Calculated properties

Task: estimate the r2SCAN+rVV10 result for an O atom (in C2H7HfO3Zn; bonded to H, Hf and Zn) of the adsorbed product of the step Hf-O-H* + ZnEt2 → Hf-O-ZnEt* + C2H6 (earlier: HfCl4 binds at O-H and loses Cl as HCl, then H2O replaces the grafted group's Cl with OH, releasing HCl (three times)) on low-cristobalite SiO2 (101) facet terminated by single silanols at 4.9/nm² (adsorbed at a surface density of 0.61 × 10¹⁴ per cm²) (remark: the product may have lower forms).
Answer: interatomic distance between bonded O and H atoms 0.96 Å, interatomic distance between bonded O and Hf atoms 2.00 Å, interatomic distance between bonded O and Zn atoms 2.27 Å and z coordinate relative to the highest non-hydrogen atom of the slab without adsorbate 2.5 Å